formula & space group & case & theory & remark & highest Γ-point phonon frequency [cm⁻¹] \\
\hline
SrAg2SiS3Se & P1 & on the lattice of BaAg2SiS3Se & r2SCAN meta-GGA & without LO-TO splitting & 500 \\
TiPtS2Se2 & P-3m1 & at 4.5 GPa & GFN1-xTB (tight binding) & doubtful: it relaxed to a cell whose proportions differ from the given one's by over 8%; without LO-TO splitting & 321 \\